Formula	System	Functional	Remark	Result
elementary step cyclo[CH(SiI)CHCHCHCH]_ads → cyclo[CH(Si)CHCHCHCH]_ads + I_ads at the Si-terminated Mo₅Si₃(110) surface	-	rev-vdW-DF2	not checked against measurements; a bond is so stretched that an adsorbate may be little more than its pieces	ΔE_rxn (species adsorbed separately) -0.47 eV
the reaction SiH3SiH2* → SiH3* + SiH2* on Ni/Si-terminated NiSi(010) (axes b < a < c)	-	RPBE//rev-vdW-DF2	not checked against measurements; a pose with a barely broken bond is lower	ΔE_rxn (species adsorbed separately) -0.42 eV
surface reaction HCOOH_ads → CHOH_ads + O_ads on single-crystal Rh(100)	-	r²SCAN+rVV10//rev-vdW-DF2	not checked against measurements	ΔE_rxn (species adsorbed separately) -0.15 eV
a-SiO₂ (4.1 OH/nm²)	reaction (O)2ZrCl2* + H2O → (O)2ZrCl(OH)* + HCl (co-reactant's ligand exchange; following O-H* + ZrCl4 → O-ZrCl3* + HCl and then O-H* + O-ZrCl3* → (O)2ZrCl2* + HCl; the grafted Zr is bonded to two O and one OH of the surface), calculated in a cell of 1.45 square nanometers	RPBE//r²SCAN+rVV10	not checked against measurements; one patch of a glass that a learned potential made	E(separated products) − E(separated reactants) 0.29 eV; ΔE_rxn (separated reactants → separated products, best site found) 0.25 eV; ΔE (separated reactants → adsorbed products, before desorption) 0.22 eV; ΔE_des (gaseous product) 0.07 eV
splitting of adsorbed SiHBr₂ into adsorbed SiHBr and one bromine adatom on the silicon-terminated (101̄1) plane of hexagonal MoSi₂	-	r²SCAN+rVV10//rev-vdW-DF2	not checked against measurements; the surface itself rearranges; a bond is so stretched that an adsorbate may be little more than its pieces	ΔE_rxn (species adsorbed separately) -0.57 eV
elementary step HCOOH* → HCOO* + H* on PF₃-covered Ir(111) with 2.9 preadsorbed PF₃ per nm²	1.03 nm² of surface per periodic cell	RPBE//rev-vdW-DF2	not checked against measurements	ΔE_rxn (species adsorbed separately) -0.32 eV
reaction H2* → 2 H* on Si-terminated MnP-type RhSi(011) (axes b < a < c) precovered with 15.2 H per nm²	1.58 nm² of surface per periodic cell	rev-vdW-DF2	not checked against measurements	ΔE_rxn (species adsorbed separately) 0.20 eV
Ge(001)-(2×1):H	reaction H* + H* → H2(g) (recombinative desorption) at neighbouring atoms of two dimers in one row (Ge-H and Si-H), cell cross-section 2.56 nm² parallel to the surface	HSE06-D3(BJ)//r²SCAN+rVV10	not checked against measurements	energy of reaction to the separated products 2.02 eV; energy of reaction to the adsorbed products (desorption not included) 1.94 eV; energy required to desorb the gaseous product 0.08 eV
hydroxylated wurtzite ZnO(10-10), with 3.0 terminal OH, 3.0 bridging OH and 3.0 H2O per nm²	etch step *Zn + *OH + HBr(g) → *Zn-Br + H2O(g) (HBr turning OH into H2O), 1.34 nm² cell	RPBE//r²SCAN+rVV10	not checked against measurements	E(separated products) − E(separated reactants) -0.91 eV; energy of the adsorbed products relative to the separated reactants -0.96 eV; E_des of the gaseous product 0.05 eV
reaction Al(CH3)(Cp)* → Al(Cp)* + CH3* on Al/Cu-terminated η2-CuAl(001) (axes b < c < a)	-	rev-vdW-DF2	this method puts whole depositions too far uphill	ΔE_rxn (species adsorbed separately) 0.01 eV
the reaction AlH(acac)* → AlH* + acac* on Al-terminated NiAl(100)	acac: acetylacetonate	rev-vdW-DF2	this method puts whole depositions too far uphill	ΔE_rxn (species adsorbed separately) -0.13 eV
reaction Cu(CH3N(CH3)CH2C(CH3)O)(dmap)* → Cu(dmap)* + CH3N(CH3)CH2C(CH3)O* on Al/Cu-terminated θ-CuAl2(101)	dmap: 1-dimethylamino-2-propoxide	RPBE//rev-vdW-DF2	this method puts whole depositions too far uphill; a bond is so stretched that an adsorbate may be little more than its pieces	ΔE_rxn (species adsorbed separately) -1.41 eV